Computed values

Q: What does B3LYP-D4/C-PCM give for the first transition state in the aqueous oxidation of the Si-Sb bond of SiH2(OH)-SbH2 (a cluster model of antimony-doped silicon) by H2O2 with HCl (3 further explicit waters, etchant at 1 mol/L, its parts already together, multistep oxidation; at this point: Si-O forms and H transfer)?
A: The Si–Sb_LG distance (LG: leaving group) is 2.622 Å, the magnitude of the imaginary vibrational frequency is 437 cm^-1, the forming Si–O bond distance is 1.923 Å and the bond angle between the attacking and departing groups is 86 degrees.